Computed values

Task: estimate the HSEsol result for the (100) surface plane of Y2PdGe (P2_1/m) (10.8 Å film) (remark: doubtful: it includes the strain energy of another functional's geometry).
Answer: surface energy 1.01 J/m2

Q: What does optPBE-vdW give for the (001) surface of HfTiGe (I4/mmm) (14.7 Å film) (remark: doubtful: it includes the strain energy of another functional's geometry)?
A: The surface energy is 1.88 J/m2.

Task: estimate the r²SCAN+rVV10 result for the (11-20) surface of Ni2In3 (P-3m1) (4.4 Å film) (remark: doubtful: it includes the strain energy of another functional's geometry).
Answer: surface energy 1.26 J/m2

Task: estimate the N12 result for the (10-10) surface plane of MoPd5 (P-62m) (16.5 Å film) (remark: doubtful: it includes the strain energy of another functional's geometry).
Answer: surface energy 1.86 J/m2

Q: What does PET-MAD-S 1.6 (machine-learned potential) give for the (100) surface plane of ZrPd5Ag2 (I4/mmm) (6.0 Å film)?
A: The surface energy is 1.70 J/m2.

Q: What does r²SCAN+SOC give for the (100) surface of TiTaW4 (Cmmm) (8.9 Å film) (remark: doubtful: it includes the strain energy of another functional's geometry)?
A: The surface energy is 3.08 J/m2.

Q: What does PET-MAD-S 1.6 (machine-learned potential) give for the (110) surface plane of K2NaZnF6 (Fm-3m) (11.7 Å film)?
A: The surface energy is 0.52 J/m2.

Q: What does WC give for the (10-10) surface plane of Y3As2Bi (P-3m1) (3.6 Å film) (remark: doubtful: it includes the strain energy of another functional's geometry)?
A: The surface energy is 1.46 J/m2.

Q: What does PET-MAD-S 1.6 (machine-learned potential) give for the (100) surface plane of Y2Sc2CSb2 (I4/mmm) (4.4 Å film)?
A: The surface energy is 1.15 J/m2.

Task: estimate the DFT (LDA) result for the (11-20) surface plane of Zr2S3 (R-3) (9.2 Å film) (remark: doubtful: it includes the strain energy of another functional's geometry).
Answer: surface energy 1.01 J/m2

Q: What does DFT (r2SCAN) give for the (110) surface of Rb2KOCl (Cmcm) (15.8 Å film)?
A: The surface energy is 0.29 J/m2.

Task: estimate the PET-OMat-S (machine-learned potential) result for the (001) surface plane of NaIn2I3 (Immm) (14.3 Å film).
Answer: surface energy 0.09 J/m2

Q: What does DFT (r2SCAN) give for the (100) surface plane of YNi2Sb2 (P4/nmm) (4.4 Å film)?
A: The surface energy is 0.66 J/m2.

Q: What does MS-B86bl give for the (10-10) surface plane of Zr2Ni4ZnAl (P-3m1) (7.0 Å film) (remark: doubtful: it includes the strain energy of another functional's geometry)?
A: The surface energy is 2.39 J/m2.

Task: estimate the vdW-DF-cx result for the (010) surface of Sr2ZnAl3 (Cm) (11.7 Å film) (remark: doubtful: it includes the strain energy of another functional's geometry).
Answer: surface energy 1.02 J/m2

Q: What does DFT (LDA) give for the (100) surface plane of Sc4AsTe3 (I4/mmm) (8.5 Å film) (remark: doubtful: it includes the strain energy of another functional's geometry)?
A: The surface energy is 0.60 J/m2.

Task: estimate the PET-MAD-S 1.6 (machine-learned potential) result for the (11-20) surface plane of Mg4SeTe3 (R3m) (4.5 Å film).
Answer: surface energy 0.32 J/m2

Q: What does DFT (r2SCAN) give for the (11-20) surface plane of CaZnSi (P6_3/mmc) (4.2 Å film)?
A: The surface energy is 1.12 J/m2.

Task: estimate the hybrid DFT (HSE06) result for the (11-20) surface plane of Ba2NiZn (R3m) (4.3 Å film) (remark: doubtful: it includes the strain energy of another functional's geometry).
Answer: surface energy 0.37 J/m2

Task: estimate the MACE-MPA-0 (machine-learned potential) result for the (11-20) surface plane of In3AlN4 (R-3m) (6.4 Å film).
Answer: surface energy 1.25 J/m2

Q: What does DFT (r2SCAN) give for the (010) surface plane of Sr2Pt2InSn3 (Cm) (11.1 Å film)?
A: The surface energy is 0.91 J/m2.

Task: estimate the HSEsol result for the (10-10) surface plane of HfPo (P6_3/mmc) (12.8 Å film) (remark: doubtful: it includes the strain energy of another functional's geometry).
Answer: surface energy 0.26 J/m2

Task: estimate the DFT (r2SCAN) result for the (010) surface plane of InGaPAs (Pmm2) (6.1 Å film).
Answer: surface energy 0.75 J/m2

Task: estimate the SOGGA result for the (100) surface plane of trirutile WV2O6 (9.3 Å film) (remark: doubtful: it includes the strain energy of another functional's geometry).
Answer: surface energy 1.11 J/m2

Q: What does DFT-PBEsol give for the (110) surface plane of Sr2MgZn (Fm-3m) (8.4 Å film)?
A: The surface energy is 0.57 J/m2.

Q: What does HSE12s give for the (110) surface plane of Ni5Ga4Al (P4/mmm) (8.2 Å film) (remark: doubtful: it includes the strain energy of another functional's geometry)?
A: The surface energy is 1.42 J/m2.

Q: What does r²SCAN+SOC give for the (010) surface plane of PdIn2 (Fddd) (4.9 Å film) (remark: doubtful: it includes the strain energy of another functional's geometry)?
A: The surface energy is 0.84 J/m2.

Task: estimate the DFT-PBEsol result for the (100) surface plane of Cs2SnCl3Br (I4mm) (11.0 Å film).
Answer: surface energy 0.10 J/m2

Task: estimate the DFT-PBEsol result for the (10-10) surface plane of Sc3RhPd2Ga3 (P-62m) (12.6 Å film).
Answer: surface energy 1.78 J/m2

Task: estimate the hybrid DFT (HSE06) result for the (110) surface plane of CaLaPdAu (F-43m) (12.7 Å film) (remark: doubtful: it includes the strain energy of another functional's geometry).
Answer: surface energy 0.77 J/m2

Task: estimate the DFT (LDA) result for the (100) surface plane of LaGa3Al (I4mm) (11.2 Å film) (remark: doubtful: it includes the strain energy of another functional's geometry).
Answer: surface energy 0.81 J/m2

Task: estimate the HSE12s+SOC result for the (11-20) surface plane of RuPt2Al4 (R-3m) (10.5 Å film) (remark: doubtful: it includes the strain energy of another functional's geometry).
Answer: surface energy 1.93 J/m2